First-principles data

Q: What does r2SCAN give for the (001) surface of RaCrS2 (space group P4/nmm) (9.1 Å film)?
A: The average nearest-neighbor distance ⟨dNN⟩ is 2.656 Å, the film thickness (nucleus to nucleus) is 6.382 Å and the minimum nearest-neighbour distance is 2.416 Å.

Task: estimate the r2SCAN result for the (110) CrCs4Te4 surface (space group I-42m, #121) (t_film = 15.9 Å).
Answer: average nearest-neighbor distance ⟨dNN⟩ 3.115 Å, film thickness (nucleus to nucleus) 15.39 Å and minimum nearest-neighbour distance 2.519 Å

Task: estimate the r2SCAN result for the (101) scheelite NbO4Y surface (t_film = 4.7 Å).
Answer: average nearest-neighbor distance ⟨dNN⟩ 1.913 Å, film thickness (nucleus to nucleus) 4.026 Å and minimum nearest-neighbour distance 1.829 Å

Q: What does HSE06+D3 give for a sheet of RuSe2 (space group C2/m, #12) (1 monolayer)?
A: The average nearest-neighbor distance ⟨dNN⟩ is 2.391 Å, the thickness between the outermost atoms is 3.308 Å, the cell parameter a is 3.532 Å and the unit-cell edge length b is 5.659 Å.

Q: What does HSE06 give for the (100) InO8V2Y surface (space group I-4m2, #119) (t_film = 3.5 Å)?
A: The average nearest-neighbor distance ⟨dNN⟩ is 1.784 Å, the film thickness (nucleus to nucleus) is 2.563 Å and the minimum nearest-neighbour distance is 1.655 Å.

Task: estimate the r2SCAN result for the (001) surface of BaPt4In6 (space group I-42m) (10.0 Å film).
Answer: average nearest-neighbor distance ⟨dNN⟩ 2.727 Å, film thickness (nucleus to nucleus) 9.195 Å and minimum nearest-neighbour distance 2.604 Å

Q: What does PBEsol give for the (11-20) surface of CuSnSb (space group P3m1) (4.0 Å film)?
A: The average nearest-neighbor distance ⟨dNN⟩ is 2.678 Å, the film thickness (nucleus to nucleus) is 3.698 Å and the minimum nearest-neighbour distance is 2.555 Å.

Q: What does r2SCAN give for the (311) IrSn2 surface (space group Fm-3m, #225) (t_film = 9.6 Å)?
A: The average nearest-neighbor distance ⟨dNN⟩ is 2.676 Å, the film thickness (nucleus to nucleus) is 8.571 Å and the minimum nearest-neighbour distance is 2.611 Å.

Q: What does r2SCAN give for the (001) Au4La surface (space group I4/mmm, #139) (t_film = 4.8 Å)?
A: The average nearest-neighbor distance ⟨dNN⟩ is 2.763 Å, the film thickness (nucleus to nucleus) is 2.630 Å and the minimum nearest-neighbour distance is 2.695 Å.

Task: estimate the HSE06 result for the (11-20) HgSe4Zn3 surface (space group P3m1, #156) (t_film = 10.1 Å).
Answer: average nearest-neighbor distance ⟨dNN⟩ 2.452 Å, film thickness (nucleus to nucleus) 9.049 Å and minimum nearest-neighbour distance 2.374 Å

Q: What does r2SCAN+D3(BJ) give for a sheet of Pt2Se3Te (space group P21/m, #11) (N = 2 layers)?
A: The average nearest-neighbor distance ⟨dNN⟩ is 2.536 Å, the thickness between the outermost atoms is 19.12 Å and the mean layer spacing is 10.73 Å.

Task: estimate the HSE06 result for the (11-20) Ag2SrTe2 surface (space group P-3m1, #164) (t_film = 9.3 Å).
Answer: average nearest-neighbor distance ⟨dNN⟩ 2.889 Å, film thickness (nucleus to nucleus) 7.447 Å and minimum nearest-neighbour distance 2.768 Å